DFT results

Crystal, Space group, Case, Theory, Remark, Substitution energy E_sub [eV]
Cd1 Cu2 S2 Si1 Te2, #5, "Br incorporated on the Te sublattice, 1 of 8 replaced", r²SCAN, -, 0.66
2H-barium nickel trioxide, -, "Sc incorporated on the Ba sublattice, 1 of 6 replaced", PBEsol, -, 0.10
WZ gallium monoarsenide, -, "Bi incorporated on the Ga sublattice, 1 of 18 replaced", AM05, doubtful: it includes the strain energy of another functional's geometry, 2.02
Mg1 N1 Zr3, #221, "Bi incorporated on the Zr sublattice, 1 of 24 replaced", r2SCAN+SOC, -, 3.24
beta-GaS, P63/mmc, "I substituting for S, 1 in 16", LDA, doubtful: it includes the strain energy of another functional's geometry, 1.62
La2SnI2, R-3m, "Bi substituting for La, 1 in 14", rVV10, -, 1.79
ScHf2Cu9, C2/m, "Au substituting for Cu (site 3 of 3), 1 in 27", PET-MAD-S 1.6 (machine-learned potential), -, -0.30
Ti3Ni4, R-3, "Be substituting for Ni (14-fold site), 1 in 16", MS-PBEl, -, 0.39
In6Se3S5, R3m, "Pb substituting for In (next to 4 S), 1 in 12", optPBE-vdW, doubtful: it includes the strain energy of another functional's geometry, -0.22
Ga2 Se2 Te1, #109, "Pb incorporated on the Ga sublattice, 1 of 12 replaced", r²SCAN, -, 1.38
Mg2Ga5, I4/mmm, "In substituting for Mg, 1 in 12", AM05, doubtful: it includes the strain energy of another functional's geometry, 0.74
iron diindium tetraselenide (FeIn2Se4), #82, "Bi incorporated on the Fe sublattice, 1 of 5 replaced", MACE-MPA-0 (machine-learned potential), -, 0.28
magnesium monoxide (MgO), #225, "As incorporated on the Mg sublattice, 1 of 27 replaced", HSE06, doubtful: it includes the strain energy of another functional's geometry, 9.00
Ir1 O4 Sc1, #14, "Pd incorporated on the Ir sublattice, 1 of 8 replaced", TM, doubtful: it includes the strain energy of another functional's geometry, 1.09
ordered Ga0.625Al0.375P0.75As0.25, #8, "Pb incorporated on the Al sublattice (next to 3 As and 1 P), 1 of 6 replaced", optB88-vdW, doubtful: it includes the strain energy of another functional's geometry, 2.65
L12 TiPd3, -, "Si incorporated on the Pd sublattice, 1 of 24 replaced", r²SCAN, -, 1.61
Au1 Ba1 Si1 Zn2, #107, "In incorporated on the Zn sublattice, 1 of 10 replaced", r2SCAN+SOC, doubtful: it includes the strain energy of another functional's geometry, -0.08
S4 Te2 W3, #8, "Mo incorporated on the W sublattice (next to 5 S and 1 Te), 1 of 9 replaced", HSE06+D3(BJ), doubtful: it includes the strain energy of another functional's geometry, -0.32
Al7 As5 N2, #8, "Si incorporated on the As sublattice (site 3 of 3), 1 of 10 replaced", vdW-DF-cx, doubtful: it includes the strain energy of another functional's geometry, 1.71
delafossite copper aluminum dioxide, #166, "Pd incorporated on the Al sublattice, 1 of 13 replaced", HSE06, doubtful: it includes the strain energy of another functional's geometry, 7.87
LaNiGa3, I4mm, "Ba substituting for La, 1 in 5", r²SCAN, -, 1.55
ordered In0.25Ga0.5Al0.25P, #82, "Si incorporated on the P sublattice, 1 of 16 replaced", PBEsol, doubtful, 1.85
Ga9 Ni2 Sr1, #191, "In incorporated on the Ga sublattice (2-fold site), 1 of 18 replaced", r2SCAN+SOC, doubtful: it includes the strain energy of another functional's geometry, 0.63
palladium ditelluride (PdTe2), #164, "S incorporated on the Te sublattice, 1 of 36 replaced", optB88-vdW, doubtful: it includes the strain energy of another functional's geometry, 0.04